Computed values

[r2SCAN+rVV10] isolated Ru adatom on a monolayer of Pt grown pseudomorphically on Ru(0001) (remark: the added element's arrangement is assumed): closest Pt separation at the diffusion saddle point (lowest-barrier hop) = 2.49 Å, height h at the TS of the most favorable hop, above the top atom of the clean surface = 2.00 Å, net Bader charge at the saddle point of the lowest-energy hopping path = 0.51 e, magnitude of the adatom's Hirshfeld spin moment at the transition state of the lowest-barrier hop = 2.97 Bohr magnetons
[r2SCAN+rVV10] Pt monomer on Pt(111) (remark: the program warned about an electronic state): nearest-neighbour distance to Pt at the preferred adsorption site = 2.54 Å, perpendicular height over the clean surface's highest atom, in the most favorable site = 1.86 Å, Bader charge at the most stable site = -0.03 e, size of the adatom's Hirshfeld spin moment at its lowest-energy binding site = 0.00 Bohr magnetons, relative energy of the hcp site with respect to the fcc site = 0.283 eV